Computed values

(100) Pd3Au surface (I4/mmm, No. 139), 9.8 Å thick layer by LDA -> electron work function 5.64 eV
VAu6Cu (Pmmm, No. 47), point defect Ag_Cu, substituted fraction x = 1/4 by HSE06 (remark: doubtful: it includes the strain energy of another functional's geometry) -> energy of substitution -0.11 eV
BaFeRhAs2 (I-4m2) by MS-B86bl -> DOS within ~0.4 eV of EF 0.505 states/eV per atom
Sc4MnCrCo6 (C2/m, No. 12) by r2SCAN -> magnetization M 0.71 μB/atom